Formula & Symmetry & Functional & Magnetic moment [μB per atom] \\
\hline
RuRa$_{2}$Br$_{6}$ & Fm$\bar{3}$m & r²SCAN+rVV10 & 0.00 \\